First-principles data

A Zn atom (neighbours O at 1.88, 1.93, 1.95 and 2.12 Å; nearest metal Zn at 2.90 Å) in amorphous In-Ga-Zn oxide (In:Ga:Zn = 2:2:1) (defect-free, quenched sample 2) was studied in r2SCAN ΔSCF (remark: not checked against measurements; a learned potential made the glass), where its core-level Zn 2p binding-energy shift (relative to its element's mean in the defect-free film) equals -0.27 eV.
Within LDA on rescaled PBEsol geometries, the B step edge (close-packed, triangular microfacet) on the (111) face of cobalt disilicide (C1 (fluorite) structure, non-reconstructed stepped (553) surface, whole Si-Co-Si sandwich outermost, stoichiometric one-layer steps between 14.1 Å terraces, energetically most favourable edge in PBEsol halfway between the chemical potential limits, edge coordination down to 6 at Co) (remark: the same calculation in r2SCAN+rVV10 missed its lab check) is found to have a step formation energy per period of 688 meV and a step formation energy per length of 184.0 meV/Å.
Within DFT (r2SCAN), a free-standing 2.23 nm thick (110) film of Mo (Im-3m) (10 atomic layers) is found to have a density of states at the Fermi level of 0.638 states/(eV atom).
Al on Hf's site next to interstitial F in monoclinic HfO2 (P21/c) (charge -1, spin 1/2, about C1 symmetry, nucleus: O with 1 O at 2.07 Å and 3 Hf at 2.08 to 2.16 Å, 2.07 Å from the atom with the most spin) was studied in hybrid DFT (HSE06) (remark: this charge is never the stable one), where its isotropic ¹⁷O hyperfine coupling a equals -53.1 MHz, its axial ¹⁷O hyperfine coupling b (A∥ = a + 2b) equals -60.0 MHz, its quadrupole coupling eQVzz/h of ¹⁷O equals -3.93 MHz, its field-gradient asymmetry η equals 0.33, its net spin on the atom (in its Voronoi cell) equals 0.354 electrons and its net s spin on the atom (in its PAW sphere) equals 0.009 electrons.
pyridine adsorbed on bare Pt(111) (coverage 0.94 per nm², intact) was studied in vdW-DF2 (remark: the same calculation in r2SCAN+rVV10 missed its lab check), where its adsorption energy (negative if bound) equals -1.04 eV.
Within transition-state theory on optB88-vdW//r2SCAN+rVV10, tetrakis(dimethylamido)hafnium adsorbed on a full inhibitor layer of 2,2,6,6-tetramethyl-3,5-heptanedione (enol) (bound by Hthd → C11H19O2* + ½ H2; 1.3 per nm²) on bare tungsten(110) (in-plane cell area 1.48 nm², pressure of the gas 10 Pa) (remark: not checked against measurements; with estimated vibrations) is found to have a log10 of the equilibrium fractional coverage by the intact molecule, ignoring reactions (250 °C) of -5.7.
Within PBEsol (partly with r2SCAN force constants) + T-matrix and Boltzmann transport, interstitial Li in wurtzite BeO (P63mc) (charge +1, no free-carrier scattering, 1e20 defects/cm³, averaged over directions) (remark: the same calculation in r2SCAN missed its lab check on dopants that give free carriers; the defect's scattering is probably a little low) is found to have a reduction of the lattice thermal conductivity at 300 K of 32 % and an added thermal resistivity at 300 K of 1.3 m K/kW.
the formation of [VOF3(HF)(H2O)] and H2O from [VOF3(H2O)2] and HF in aqueous solution was studied in DLPNO-CCSD(T)/CBS//B3LYP-D4 plus ωB97M-V/SMD solvation with no outer waters (remark: not checked against measurements, and ωB97M-V/SMD's mean absolute error on binding constants is 8.1 log units), where its log10 of the equilibrium constant at 25 °C equals -4.2.
the reaction SiBr4⁺(g) → SiBr3(g) + Br⁺(g) was studied in ωB97M-V//ωB97X-D3(BJ) (remark: not checked against measurements), where its dissociation energy at 0 K equals 5.15 eV.
Within PBE0-D3(BJ) on r2SCAN+rVV10 geometries, the reaction Si-O + HCl → Si-Cl + H-O of one molecule with one Si-O bond in FSG (SiOF) with 7 at.% F (modeled as Si36F8O68) (at one 1.59 Å bond picked as typical, with the attacked Si bonded to 1 F and 3 O, and the leaving O to 2 Si at an angle of 153° to the bond) (remark: not checked against measurements; the glass is a bond-switching model) is found to have an energy of the molecule beside the bond before it reacts (relative to the free gas and the empty glass) of -0.25 eV.
SiClF(ads) → SiF(ads) + Cl(ads) on Ni-terminated δ-Ni2Si(100) (axes b < a < c) was studied in optB88-vdW//rev-vdW-DF2 (remark: the same calculation in rev-vdW-DF2 missed its lab check), where its activation barrier from the adsorbed reactant equals 0.14 eV.
Within r2SCAN with spin–orbit coupling + Boltzmann transport with a constant mean free path, hexagonal Pt2Ca (P6_3/mmc) (crystal structure from r2SCAN) (remark: not checked against measurements) is found to have a transverse orbital magnetoresistance Δρ/ρ (averaged over three axes, with field times mean free path at 100 T nm) of 2.3 %, a transverse orbital magnetoresistance Δρ/ρ (averaged over three axes, with field times mean free path at 1000 T nm) of 79 %, a longitudinal orbital magnetoresistance Δρ/ρ (averaged over three axes, with field times mean free path at 100 T nm) of 0.82 % and a longitudinal orbital magnetoresistance Δρ/ρ (averaged over three axes, with field times mean free path at 1000 T nm) of 14 %.